Calculated properties

Formula & Symmetry & Functional & V/N [A^3/atom] \\
\hline
NbHf2CN & R3m & PBEsol & 13.5 \\